Simulation summary

We ran GGA-PBEsol on a (001)-oriented t-lanthanum niobate surface (5.7 Å film) and found that its electron affinity (EA) is 2.6 eV.